{"formula": "Ni(111) with adsorbed CH3CH(C)NCHCNCCH2", "xc": "RPBE//rev-vdW-DF2", "remark": "the same calculation in rev-vdW-DF2 missed its lab check", "formation energy relative to CH4(g), NH3(g) and H2(g) [eV]": 12.35}